First-principles data

Task: estimate the r2SCAN result for a phosphorus atom occupying a nitrogen lattice site in orthorhombic NiCN2 (nickel carbodiimide) (space group Cmcm, orthorhombic) (1 in 16).
Answer: substitution energy 2.1 eV

Q: What does PET-MAD-S 1.6 (machine-learned potential) give for orthorhombic K2Sr2STe2 (space group Immm, orthorhombic)?
A: The shear modulus (Hill average) is 11.85 GPa, the Young's modulus (Hill average) is 30.59 GPa, the highest zone-centre vibration of the computed cell is 263.3 cm⁻¹, the Poisson's ratio (Hill average) is 0.290, the longitudinal speed of sound in a polycrystal is 3.380 km/s and the transverse speed of sound in a polycrystal is 1.837 km/s.

Q: What does r2SCAN give for a neutral Nb-on-Mg antisite in MgNb2Ir3 (space group P4/mmm) (24-atom cell)?
A: The mean outward shift of the defect site's first shell of neighbours is -0.032 Å and the largest shift of a host atom is 0.072 Å.

Task: estimate the PBEsol result for monoclinic Sc2Ag2SnS6 (space group C2/m, monoclinic).
Answer: volume 20 Å³ per atom

Task: estimate the SCAN+rVV10 result for the (10-10) surface of Be3N2 (space group P63/mmc) (9.8 Å film) (remark: doubtful: it includes the strain energy of another functional's geometry).
Answer: surface energy 2.0 J/m²

Q: What does PBEsol give for a neutral Al vacancy (site 3 of 4) in GaAl4N5 (space group Cm) (50-atom cell)?
A: The net spin moment of the cell is 3 μB and the largest spin moment on one atom is 0.503 μB.

Task: estimate the r2SCAN result for orthorhombic MnPt4Zn3 (space group Pmmm, orthorhombic).
Answer: bulk modulus 192 GPa

Q: What does r2SCAN+SOC give for neutral antisite iridium on the aluminum sublattice (site 2 of 2) in tetragonal ordered IrGa0.2Al0.8 (space group P4/mmm, tetragonal) (40-atom cell, from the pure elements)?
A: The formation energy is 3.8 eV.

Q: What does PBEsol give for Pd5Se4 (space group P21/c)?
A: The bulk modulus is 122 GPa.

Q: What does MACE-MPA-0 (machine-learned potential) give for orthorhombic LuCuO3 (space group Pnma, orthorhombic)?
A: The volume is 11 Å³ per atom.

Task: estimate the vdW-DF2 result for the (001) surface of LaRhGe2 (space group Cmcm) (8.7 Å film) (remark: doubtful: it includes the strain energy of another functional's geometry).
Answer: surface energy 0.7 J/m²

Task: estimate the vdW-DF3-opt2 result for trigonal Sc2Pt3Sn(10-10) surface (space group P-3m1, trigonal) (11.9 Å film).
Answer: work function 4.3 eV

Task: estimate the HSEsol result for tetragonal GaSn2Sb(110) surface (space group I-42d, tetragonal) (11.2 Å film) (remark: doubtful: it includes the strain energy of another functional's geometry).
Answer: surface energy 0.7 J/m²

Task: estimate the r2SCAN result for MgZr2Au3 (space group P4/mmm).
Answer: density of states within about 0.2 eV of the Fermi level 0.732 states/eV per atom

Q: What does PBEsol give for Hf substituting for Al in monoclinic AlNbO4 (space group C2/m) (25% Hf) (remark: doubtful)?
A: The net spin moment of the cell is 0.173 μB.

Q: What does PBEsol give for CoCuIn3 (space group P3m1)?
A: The bulk modulus is 102 GPa.